Formula, Symmetry, Theory, Calculated lowest direct band-gap energy E_dir [eV]
Cd3H4O5, "P-3m1, #164", HSE06@PBE, 2.268